Calculated properties

* second intermediate in the aqueous cleavage of the Si-N bond of Si(NH2)2-NH in the ring Si(NH2)2NH(SiH2NH)2 (a cluster model of silicon nitride) by HF with H3O⁺, 3 further explicit waters, etchant at 1 mol/L, its parts already together, associative path; at this point: adduct: B3LYP-D4/C-PCM internuclear distance of the scissile Si–N bond to the leaving group 1.783 Å
* product complex of the gas-phase ligand exchange Cu(iPr-amd) + SiH2Cl2 → CuCl + SiH2ClN(C(CH3)(NCH(CH3)2))(CH(CH3)2), singlet; iPr-amd: N,N'-diisopropylacetamidinate: ωB97X-D3(BJ) distance between the Si and N atoms that become bonded in the reaction 1.74 Å, bond order (Mayer) of the Si–N bond formed on going from reactants to products 1.03